1. (112̄0)-oriented MgNSc₂ surface [P6₃/mmc], 6.4 Å slab: r²SCAN+D3(BJ)-ATM (remark: doubtful: it includes the strain energy of another functional's geometry) surface energy 1.52 J/m2
2. InGa3Al2As6 [C2], (100) surface, 18.2 Å film: r2SCAN surface energy 0.77 J/m2
3. Zr2FeSi2 [P4/mbm], (100) surface, 9.2 Å film: BEEF-vdW (remark: doubtful: it includes the strain energy of another functional's geometry) surface energy 2.23 J/m2
4. VIr5 [Cmmm], (010) surface, 11.4 Å film: PET-MAD-S 1.6 (machine-learned potential) surface energy 2.80 J/m2
5. (010)-oriented In₂PdPt₂SnY₃ surface [Amm2], 6.6 Å slab: optB88-vdW (remark: doubtful: it includes the strain energy of another functional's geometry) surface energy 1.60 J/m2
6. (001)-oriented Ag₆Mg₅Y surface [P2/m], 14.2 Å slab: PET-OMat-S (machine-learned potential) surface energy 0.74 J/m2
7. (010)-oriented PdSiTi surface [Pnma], 3.7 Å slab: r²SCAN+D3(BJ) surface energy 2.41 J/m2
8. (100)-oriented Ag₈In₂Mg surface [C2/m], 13.9 Å slab: r2SCAN surface energy 0.85 J/m2
9. (110)-oriented Cl₄IRb₅ surface [C2/m], 13.4 Å slab: r2SCAN surface energy 0.28 J/m2
10. (101)-oriented Ni₃WZn₂ surface [P4/mmm], 7.7 Å slab: MS0 (remark: doubtful: it includes the strain energy of another functional's geometry) surface energy 2.41 J/m2
11. (112̄0)-oriented AgAlSe₂ surface [R3̄m], 3.7 Å slab: TM surface energy 0.23 J/m2
12. (010)-oriented Ag₂Se₃Si surface [P2₁/c], 6.9 Å slab: r²SCAN+rVV10 (remark: doubtful: it includes the strain energy of another functional's geometry) surface energy 0.38 J/m2
13. (101̄0)-oriented MgPb₃S₂Se₂ surface [R3̄m], 5.9 Å slab: r2SCAN surface energy 0.43 J/m2
14. Sc2GeSe [R-3m], (10-10) surface, 4.4 Å film: PET-OMat-S (machine-learned potential) surface energy 0.98 J/m2
15. (001)-oriented Au₂Cu₂PdZn₂ surface [C2/m], 6.3 Å slab: r²SCAN+SOC (remark: doubtful: it includes the strain energy of another functional's geometry) surface energy 1.46 J/m2
16. (010)-oriented Ga₂PSb surface [C2/m], 3.7 Å slab: HISS (remark: doubtful: it includes the strain energy of another functional's geometry) surface energy 0.36 J/m2
17. (112̄0)-oriented H₅KRb₄ surface [R3̄m], 4.1 Å slab: SevenNet-0 (machine-learned potential) surface energy 0.26 J/m2
18. (112̄0)-oriented Al₆CoCu₃ surface [P3m1], 8.1 Å slab: SevenNet-0 (machine-learned potential) surface energy 1.00 J/m2
19. (112̄0)-oriented LiPbYb surface [P6̄m2], 4.8 Å slab: SOGGA (remark: doubtful: it includes the strain energy of another functional's geometry) surface energy 0.77 J/m2
20. (110)-oriented FeTa₅ surface [P4/mmm], 4.5 Å slab: HISS (remark: doubtful: it includes the strain energy of another functional's geometry) surface energy 2.80 J/m2
21. (100)-oriented InNi₅ surface [Cmmm], 3.6 Å slab: PBEsol surface energy 2.02 J/m2
22. RuPt [R-3m], (11-20) surface, 4.1 Å film: PBEsol surface energy 2.73 J/m2
23. Ti2InS [R3m], (11-20) surface, 5.0 Å film: PET-OMAD-S (machine-learned potential) surface energy 1.29 J/m2
24. (101)-oriented Ag₄Au₅Zn surface [P4/mmm], 11.4 Å slab: HSE06 (remark: doubtful: it includes the strain energy of another functional's geometry) surface energy 0.97 J/m2
25. MgMnBi2S4Cl2 [C2/m], (010) surface, 5.7 Å film: r2SCAN (remark: not the ground state) surface energy 0.65 J/m2
26. (112̄0)-oriented Au₂Nb surface [P6/mmm], 4.6 Å slab: PBEsol surface energy 1.61 J/m2
27. Ta4AlSi [I422], (100) surface, 9.3 Å film: SOGGA (remark: doubtful: it includes the strain energy of another functional's geometry) surface energy 3.22 J/m2
28. (100)-oriented tetragonal AgO₃Ta surface, 11.0 Å slab: PBEsol surface energy 0.96 J/m2
29. (110)-oriented CoGe₂Ir surface [Fm3̄m], 8.5 Å slab: r2SCAN surface energy 0.77 J/m2
30. (100)-oriented Mg₂MnSe₃ surface [Imm2], 6.3 Å slab: LDA (remark: not the ground state; doubtful: it includes the strain energy of another functional's geometry) surface energy 0.64 J/m2
31. Ga2Al3N5 [C2/m], (100) surface, 9.8 Å film: HSE06 surface energy 1.82 J/m2
32. (001)-oriented Si₆TaTi₂ surface [C222], 19.6 Å slab: r2SCAN surface energy 2.07 J/m2